Simulation summary

1. zinc orthotellurate (R3): r2SCANh calculated bandgap energy 3.08 eV